Ni₂AgIn [P4/mmm, #123] by DFT-PBEsol -> E_f -0.01 eV atom⁻¹